First-principles data

| crystal | symmetry | case | functional | remark | result |
|---|---|---|---|---|---|
| tetragonal (P4mm) PbTiO₃(001) sandwiched between short-circuited Cu(001) electrodes | - | 16 cation planes thick, ending in TiO2 below and PbO above, fcc Cu strained to fit the film, abrupt single-domain model, polarized toward the top interface, reached by spontaneous reversal from the opposite polarity | r2SCAN+rVV10 | the same calculation in HSE06 missed its lab check; the electrode is strained by up to 8.7%; a band edge is near the Fermi level in r2SCAN+rVV10, so carriers may spill into the film | Φn (P pointing away from the interface) 0.92 eV; electron Schottky barrier height with polarization pointing toward the interface 0.23 eV; hole barrier height for polarization directed away from the interface 1.09 eV; hole SBH at the interface on the head side of the polarization vector 1.78 eV |
| cubic RhAl | No. 221 | calcium diffusion via vacancies, on Al's site, paired with a vacancy of Al | DFT-r2SCAN | not checked against measurements; an upper bound; activation energies built on it missed their lab check | barrier to long-range 3D migration 2.02 eV; peak energy of the highest impurity–vacancy exchange step, measured from the most strongly bound impurity–vacancy pair 1.36 eV |